{"formula": "LiBe2SiGe", "sg": "P4/nmm", "case": "-1% biaxial strain in the (001) plane", "xc": "DFT (PBEsol)", "remark": "doubtful", "density of electronic states g(E) within roughly 0.2 eV on either side of the Fermi level [states/eV per atom]": 0.200}
{"formula": "As1 Ga1 In1 N1", "sg": "R3m", "xc": "DFT (PBEsol)", "remark": "without LO-TO splitting", "highest-frequency Γ mode without LO–TO splitting [1/cm]": 544}
{"formula": "Al8 Cu3 Ni1", "sg": "C2", "xc": "DFT (PBE)", "heat of formation [eV per atom]": -0.24}
{"formula": "Au1 C2 Ga1 Mn6", "sg": "P4/mmm", "case": "(100) biaxial strain, ε_∥ = +1%, ε_⊥ = 0", "xc": "optB88-vdW", "remark": "doubtful: it includes the strain energy of another functional's geometry", "strain energy per atom [meV per atom]": 2.943}